PBEsol (partly with r2SCAN force constants) + T-matrix and Boltzmann transport predicts that interstitial magnesium in 3C-silicon carbide (1E20 defects/cc, defect charge +2, free-carrier scattering off) (remark: the same calculation in r2SCAN missed its lab check on dopants that give free carriers; the defect's scattering is probably a little low) has a ⟨τ_ph-def⁻¹⟩ at 2 THz (IFC perturbation only) of 0.11 ns⁻¹, a ⟨τ_ph-def⁻¹⟩ at 3 THz (IFC perturbation only) of 0.66 ns⁻¹, a ⟨τ_ph-def⁻¹⟩ at 4 THz (IFC perturbation only) of 2.4 ns⁻¹, a ⟨τ_ph-def⁻¹⟩ at 6 THz (IFC perturbation only) of 16 ns⁻¹, a ⟨τ_ph-def⁻¹⟩ at 8 THz (IFC perturbation only) of 92 ns⁻¹ and a ⟨τ_ph-def⁻¹⟩ at 12 THz (IFC perturbation only) of 210 ns⁻¹.